Calculations on a Ga atom (bonded to 4 O; 3.95 Å from the defect) at an O vacancy holding one H (charge -1; as H on metal; the missing O was bonded to 3 In; nearest metals In at 2.0 Å, In at 2.2 Å, In at 2.3 Å, Ga at 3.2 Å and Zn at 3.6 Å) in low-density a-InGaZnO₄ (ρ = 4.75 g/cm³) with DFT-r2SCAN (remark: not checked against measurements; a learned potential made the glass; it may ionize in a larger cell; metals trap two of the electrons, and in HSE06 such forms are almost never as stable as charge +1; without the cell's charged background, about 0.2 eV higher per unit of positive charge; with the core hole its sign may differ) yield a Ga 1s BE shift (initial state only) vs. mean Ga BE of the defect-free film of 0.02 eV and a change in the atom's initial-state Ga 1s binding energy on introducing the defect of -0.11 eV.